Simulation summary

* C₁₂H₁₆N₂O (P1̄, no. 2): r²SCAN+rVV10 average Bader volume per C atom 10.3 Å^3, average Bader volume per H atom 6.5 Å^3, average Bader volume per O atom 15.7 Å^3, average Bader volume per N atom 10.9 Å^3
* orthoferrite SmFeO₃: r²SCAN+U average Bader volume per Sm atom 14.7 Å^3, average Bader volume per Fe atom 7.3 Å^3, average Bader volume per O atom 12.1 Å^3
* barium tungsten oxide (BaWO₄) (Cmcm, no. 63): DFT-r2SCAN average Bader volume per Ba atom 22.2 Å^3, average Bader volume per W atom 8.8 Å^3, average Bader volume per O atom 13.5 Å^3
* Po₂Se (P6₃mc, no. 186): r²SCAN+rVV10 average Bader volume per Po atom 33.0 Å^3, average Bader volume per Se atom 32.4 Å^3
* Ti6RhGa (Amm2): DFT-r2SCAN average Bader volume per Ti atom 13.4 Å^3, average Bader volume per Rh atom 26.7 Å^3, average Bader volume per Ga atom 23.0 Å^3
* Ni-Pd compound NiPd₄ (R3̄m, no. 166): DFT-r2SCAN average Bader volume per Ni atom 11.1 Å^3, average Bader volume per Pd atom 15.0 Å^3
* HoTe₂O₅Cl (P1̄, no. 2): r²SCAN+rVV10 average Bader volume per Ho atom 12.6 Å^3, average Bader volume per Te atom 17.7 Å^3, average Bader volume per Cl atom 28.8 Å^3, average Bader volume per O atom 13.7 Å^3
* K4BiPu3Se8 (R-3m): r²SCAN+rVV10 average Bader volume per K atom 21.5 Å^3, average Bader volume per Bi atom 24.0 Å^3, average Bader volume per Pu atom 21.9 Å^3, average Bader volume per Se atom 38.0 Å^3
* calcium scandium platinum silicide (Ca₂ScPt₃Si₄) (P4̄m2, no. 115): DFT-r2SCAN average Bader volume per Ca atom 13.2 Å^3, average Bader volume per Sc atom 10.9 Å^3, average Bader volume per Pt atom 27.0 Å^3, average Bader volume per Si atom 16.3 Å^3
* calcium oxyapatite (Ca₁₀O(PO₄)₆): DFT-r2SCAN average Bader volume per Ca atom 12.2 Å^3, average Bader volume per P atom 2.8 Å^3, average Bader volume per O atom 15.5 Å^3
* EuY2F8 (Cm): DFT-r2SCAN average Bader volume per Eu atom 18.1 Å^3, average Bader volume per Y atom 11.6 Å^3, average Bader volume per F atom 13.1 Å^3
* cesium palladium chloride (CsPd₂Cl₅) (Pnma, no. 62): r²SCAN+rVV10 average Bader volume per Cs atom 36.8 Å^3, average Bader volume per Pd atom 19.9 Å^3, average Bader volume per Cl atom 27.3 Å^3
* dysprosium molybdenum oxide (Dy₅Mo₂O₁₂) (C2, no. 5): r²SCAN+U average Bader volume per Dy atom 13.6 Å^3, average Bader volume per Mo atom 9.5 Å^3, average Bader volume per O atom 13.6 Å^3
* cesium rubidium potassium bromide (CsRb₃K₄Br₈) (R3̄m, no. 166): r²SCAN+rVV10 average Bader volume per Cs atom 38.9 Å^3, average Bader volume per Rb atom 29.8 Å^3, average Bader volume per K atom 22.4 Å^3, average Bader volume per Br atom 48.5 Å^3
* magnesium vanadium oxide (Mg₃VO₄) (P2/c, no. 13): r²SCAN+U average Bader volume per Mg atom 4.5 Å^3, average Bader volume per V atom 9.5 Å^3, average Bader volume per O atom 13.3 Å^3
* tin phosphide (Sn₃P₄) (R3̄m, no. 166): r²SCAN+rVV10 average Bader volume per Sn atom 22.5 Å^3, average Bader volume per P atom 25.0 Å^3
* thallium silver protactinium selenide (Tl₃Ag₂PaSe₆) (C2/m, no. 12): r²SCAN+rVV10 average Bader volume per Tl atom 28.7 Å^3, average Bader volume per Ag atom 18.9 Å^3, average Bader volume per Pa atom 20.2 Å^3, average Bader volume per Se atom 29.0 Å^3
* silver manganese fluoride (Ag₂MnF₈) (P3̄m1, no. 164): r²SCAN+U average Bader volume per Ag atom 17.1 Å^3, average Bader volume per Mn atom 6.2 Å^3, average Bader volume per F atom 13.4 Å^3
* Na2SrCoV2O8 (P21/c): r²SCAN+U average Bader volume per Na atom 8.3 Å^3, average Bader volume per Sr atom 16.7 Å^3, average Bader volume per Co atom 9.1 Å^3, average Bader volume per V atom 7.3 Å^3, average Bader volume per O atom 15.2 Å^3
* rubidium lithium aluminum fluoride (Rb₂LiAlF₆) (R3̄m, no. 166): DFT-r2SCAN average Bader volume per Rb atom 22.3 Å^3, average Bader volume per Li atom 3.2 Å^3, average Bader volume per Al atom 3.0 Å^3, average Bader volume per F atom 14.0 Å^3
* Y₂GeO₅ (C2/c, no. 15): DFT-r2SCAN average Bader volume per Y atom 12.8 Å^3, average Bader volume per Ge atom 7.9 Å^3, average Bader volume per O atom 15.9 Å^3
* Sc-Ni-Ru compound Sc₂Ni₃Ru (P6₃/mmc, no. 194): DFT-r2SCAN average Bader volume per Sc atom 10.7 Å^3, average Bader volume per Ni atom 14.5 Å^3, average Bader volume per Ru atom 19.8 Å^3
* potassium bismuth chromium chloride (KBiCrCl₆) (C2/c, no. 15): r²SCAN+U+rVV10 average Bader volume per K atom 21.7 Å^3, average Bader volume per Bi atom 20.6 Å^3, average Bader volume per Cr atom 11.7 Å^3, average Bader volume per Cl atom 34.1 Å^3
* Y-Mg-Rh-In compound YMgRh₄In₂ (P4/mmm, no. 123): DFT-r2SCAN average Bader volume per Y atom 13.0 Å^3, average Bader volume per Mg atom 5.4 Å^3, average Bader volume per Rh atom 20.7 Å^3, average Bader volume per In atom 16.4 Å^3